Simulation summary

amorphous InGaZnO4 cooled from the melt at 270 K/ps, In atom (neighbours O at 2.02, 2.11, 2.16, 2.20 and 2.26 Å; nearest metal Zn at 3.03 Å; 5.02 Å from the defect) at an O vacancy (charge +1; the missing O was bonded to 2 In and 2 Zn; nearest metals Zn at 1.9 Å, In at 2.2 Å, In at 2.3 Å, Zn at 2.5 Å and Zn at 3.2 Å) | r2SCAN meta-GGA (remark: a learned potential made the glass; this form is never the stable one in HSE06) | integrated s spin density within the atom's PAW sphere: 0.004 electrons | p-projected spin density integrated over the atomic PAW sphere: 0.002 electrons | d contribution to the atomic spin moment inside the PAW sphere: 0.000 electrons
one Cd atom on free-standing pristine monolayer 1H-MoSe2 | RPBE on r2SCAN+rVV10 geometries (remark: not checked against measurements) | through-plane migration barrier across the sheet from the landing site: 6.04 eV
bare (100)-oriented silicon surface with asymmetric dimers in a primitive (2×2) pattern, surface Si atom (bonded to 3 Si, and to Si of the adsorbate; 0.4 Å below the adsorbate-free surface's top heavy atom; one of 2 alike) beside reacted SiCl2 (split into ClSi (on Si) and Cl (on Si)), θ = 0.85 nm⁻² | r2SCAN on r2SCAN+rVV10 geometries (remark: other products may be lower) | Bader effective charge of silicon in the ground state: -0.04 e | final-state Bader charge of Si, including the core-hole charge: -1.08 e
AlI adsorbed on the Al-terminated θ-CuAl2(001) surface | r2SCAN+rVV10//rev-vdW-DF2 (remark: the same calculation in rev-vdW-DF2 missed its lab check) | adsorption energy (negative values indicate binding): -2.22 eV | reaction energy of formation from solid aluminum, gaseous HI and gaseous H2: -1.36 eV